Simulation summary

1. [TiCl2(OH)3(H2O)]²⁻ in aqueous solution, distorted octahedral geometry, doublet spin state: B3LYP-D4/C-PCM with no outer waters shortest bond length from Ti to Cl 2.645 Å, longest bond length from Ti to Cl 2.700 Å, shortest bond length from Ti to hydroxide 1.906 Å, longest bond length from Ti to hydroxide 1.976 Å, bond length from Ti to water 2.419 Å